Calculated properties

Formula; Symmetry; Method; Result
NaCa4F10; C2/m; r2SCAN; me*[100] 43 m_e
AgBi3Te5; C2/m; r²SCAN+rVV10; "me*[010] 0.18 m_e; conduction-band effective mass along the bc-plane normal 0.38 m_e; electron effective mass along c 0.47 m_e"
Mg2Ga2Se3S2; P-3m1; r²SCAN+rVV10; "me* in the ab plane 0.15 m_e; electron effective mass along c 0.38 m_e"
CaSe2O6; P21/c; r2SCAN; "electron mass 16° off the a-axis 1.3 m_e; electron effective mass at 16° from c* 4.0 m_e; me*[010] 11 m_e"